According to HSE06 hybrid DFT, a Ga vacancy near the interface of Al2O3 on As-terminated In0.5Ga0.5As(001) (8.4 Å into the In0.5Ga0.5As from interface 2, the lower As-terminated (001) face of In0.5Ga0.5As against Al2O3, at a site bonded to 4 As) (remark: one site in one model; a metastable level; this method missed its lab check) has a -1/-2 CTL relative to the In₀.₅Ga₀.₅As VBM of 0.13 eV, a depth of the (-1/-2) level below the In₀.₅Ga₀.₅As conduction band minimum of 0.39 eV, a (-1/-2) charge transition level above the VBM of amorphous Al₂O₃ of 3.72 eV and a conduction band minimum of amorphous Al₂O₃ minus the (-1/-2) charge transition level of 1.72 eV.

At the r2SCAN meta-GGA level, an In vacancy near the interface of pseudomorphic In₀.₅Ga₀.₅As on InP(001) (0.8 Å into InP from interface 1, local environment 2 As + 2 P) (remark: one site in one model; one charge is only metastable; the same calculation in HSE06 missed its lab check) shows a -2/-3 CTL relative to the In₀.₅Ga₀.₅As VBM of 0.44 eV.